Simulation summary

formula & symmetry & functional & minimum Ti–Ti interatomic distance [Å] & closest Ti–Zn contact distance [Å] & closest Ti–Sb contact distance [Å] \\
\hline
Ti8ZnSb2 & C2/m & r²SCAN & 2.72 & 2.79 & 2.81 \\